A neutral vacant zinc site (Va_Zn) (site 2 of 5) in Cd1 S6 Zn5 (P3m1, no. 156) (36-atom simulation cell) was studied in LDA, where its theoretical largest gap near E_F equals 1.700 eV and its theoretical gap between the highest occupied and lowest unoccupied levels equals 0.000 eV.